Calculated properties

LaNiBi (F-43m) by HSE06 -> calculated band gap 0.59 eV